Calculated properties

- Ba2P [Fm-3m]: HISS+SOC bulk elastic modulus 32 GPa
- In7P4Sb3 [R3m]: PBEsol (remark: without LO-TO splitting) highest phonon wavenumber at q = 0 (without LO–TO splitting) 310 cm⁻¹